DFT results

| Formula | Space group | Functional | Result |
|---|---|---|---|
| CdCoDy<sub>4</sub> | F-43m, #216 | DFT (r2SCAN) | 11 component of the elastic stiffness tensor in Voigt notation 94.3 GPa; 12 component of the elastic stiffness tensor in Voigt notation 44.6 GPa; 44 component of the elastic stiffness tensor in Voigt notation 28.4 GPa |
| InCr5S8 | C2/m | DFT (r2SCAN) | 44 component of the elastic stiffness tensor in Voigt notation 36.3 GPa; 55 component of the elastic stiffness tensor in Voigt notation 35.1 GPa; 66 component of the elastic stiffness tensor in Voigt notation 38.5 GPa; 15 component of the elastic stiffness tensor in Voigt notation 5.8 GPa; 25 component of the elastic stiffness tensor in Voigt notation 8.6 GPa; 35 component of the elastic stiffness tensor in Voigt notation 15.1 GPa |
| V4W5Mo2 | C2/m | DFT (r2SCAN) | 46 component of the elastic stiffness tensor in Voigt notation -24.2 GPa |
| Ba5InAl5 | P-6m2 | DFT (r2SCAN) | 11 component of the elastic stiffness tensor in Voigt notation 54.0 GPa; 12 component of the elastic stiffness tensor in Voigt notation 12.7 GPa; 13 component of the elastic stiffness tensor in Voigt notation 17.2 GPa; 33 component of the elastic stiffness tensor in Voigt notation 54.4 GPa; 44 component of the elastic stiffness tensor in Voigt notation 15.2 GPa |
| Al<sub>5</sub>ZnRh<sub>4</sub> | P4/mmm, #123 | DFT (r2SCAN) | 11 component of the elastic stiffness tensor in Voigt notation 277 GPa; 12 component of the elastic stiffness tensor in Voigt notation 136 GPa; 13 component of the elastic stiffness tensor in Voigt notation 135 GPa; 33 component of the elastic stiffness tensor in Voigt notation 235 GPa; 44 component of the elastic stiffness tensor in Voigt notation 109 GPa; 66 component of the elastic stiffness tensor in Voigt notation 95.9 GPa |
| C4H12N4O6 | C2/c | r²SCAN+rVV10 | 11 component of the elastic stiffness tensor in Voigt notation 42.3 GPa; 12 component of the elastic stiffness tensor in Voigt notation 18.5 GPa; 13 component of the elastic stiffness tensor in Voigt notation 8.7 GPa; 22 component of the elastic stiffness tensor in Voigt notation 37.5 GPa; 23 component of the elastic stiffness tensor in Voigt notation 15.9 GPa; 33 component of the elastic stiffness tensor in Voigt notation 20.5 GPa |
| Ir<sub>2</sub>TiZr | Cmcm, #63 | DFT (r2SCAN) | 11 component of the elastic stiffness tensor in Voigt notation 212 GPa; 12 component of the elastic stiffness tensor in Voigt notation 160 GPa; 13 component of the elastic stiffness tensor in Voigt notation 221 GPa; 22 component of the elastic stiffness tensor in Voigt notation 328 GPa; 23 component of the elastic stiffness tensor in Voigt notation 162 GPa; 33 component of the elastic stiffness tensor in Voigt notation 330 GPa |
| SnHfMg<sub>2</sub>O<sub>6</sub> | R3, #146 | DFT (r2SCAN) | 11 component of the elastic stiffness tensor in Voigt notation 316 GPa; 12 component of the elastic stiffness tensor in Voigt notation 123 GPa; 13 component of the elastic stiffness tensor in Voigt notation 105 GPa; 33 component of the elastic stiffness tensor in Voigt notation 283 GPa; 44 component of the elastic stiffness tensor in Voigt notation 104 GPa; 14 component of the elastic stiffness tensor in Voigt notation 3.1 GPa |
| InNb<sub>4</sub>B<sub>2</sub>As | P-6m2, #187 | DFT (r2SCAN) | 11 component of the elastic stiffness tensor in Voigt notation 280 GPa; 12 component of the elastic stiffness tensor in Voigt notation 103 GPa; 13 component of the elastic stiffness tensor in Voigt notation 112 GPa; 33 component of the elastic stiffness tensor in Voigt notation 293 GPa; 44 component of the elastic stiffness tensor in Voigt notation 135 GPa |
| CoCs<sub>2</sub>I<sub>4</sub> | Pnma, #62 | r²SCAN+U+rVV10 | 11 component of the elastic stiffness tensor in Voigt notation 21.7 GPa; 12 component of the elastic stiffness tensor in Voigt notation 8.1 GPa; 13 component of the elastic stiffness tensor in Voigt notation 7.8 GPa; 22 component of the elastic stiffness tensor in Voigt notation 22.4 GPa; 23 component of the elastic stiffness tensor in Voigt notation 6.5 GPa; 33 component of the elastic stiffness tensor in Voigt notation 19.3 GPa |
| Nb4AuIn | Cmmm | DFT (r2SCAN) | 11 component of the elastic stiffness tensor in Voigt notation 234 GPa; 12 component of the elastic stiffness tensor in Voigt notation 119 GPa; 13 component of the elastic stiffness tensor in Voigt notation 148 GPa; 22 component of the elastic stiffness tensor in Voigt notation 272 GPa; 23 component of the elastic stiffness tensor in Voigt notation 93.9 GPa; 33 component of the elastic stiffness tensor in Voigt notation 252 GPa |
| SnAuPr | P6<sub>3</sub>/mmc, #194 | DFT (r2SCAN) | 11 component of the elastic stiffness tensor in Voigt notation 157 GPa; 12 component of the elastic stiffness tensor in Voigt notation 80.7 GPa; 13 component of the elastic stiffness tensor in Voigt notation 49.4 GPa; 33 component of the elastic stiffness tensor in Voigt notation 83.9 GPa; 44 component of the elastic stiffness tensor in Voigt notation 35.3 GPa |
| Ho2Mo3Si4 | P21/c | DFT (r2SCAN) | 46 component of the elastic stiffness tensor in Voigt notation 3.1 GPa |
| GaTaO4 | Pnc2 | DFT (r2SCAN) | 44 component of the elastic stiffness tensor in Voigt notation 73.4 GPa; 55 component of the elastic stiffness tensor in Voigt notation 66.6 GPa; 66 component of the elastic stiffness tensor in Voigt notation 110 GPa |
| Al<sub>8</sub>Pt<sub>3</sub>Y<sub>3</sub> | C2/m, #12 | DFT (r2SCAN) | 11 component of the elastic stiffness tensor in Voigt notation 192 GPa; 12 component of the elastic stiffness tensor in Voigt notation 77.5 GPa; 13 component of the elastic stiffness tensor in Voigt notation 58.3 GPa; 22 component of the elastic stiffness tensor in Voigt notation 208 GPa; 23 component of the elastic stiffness tensor in Voigt notation 83.9 GPa; 33 component of the elastic stiffness tensor in Voigt notation 199 GPa |
| Sb<sub>2</sub>AsSe | Cm, #8 | r²SCAN+rVV10 | 46 component of the elastic stiffness tensor in Voigt notation -3.2 GPa |